* W substituting for Si at the (114)[1-10] symmetric tilt grain boundary in C11b WSi2, most stable site, one antisite atom per 0.82 nm²: r²SCAN shortest W-Si distance from the antisite atom 2.33 Å, shortest W-W distance from the antisite atom 2.65 Å, Bader charge of the W antisite atom -0.05 e, Voronoi volume of the W antisite atom 14.0 Å³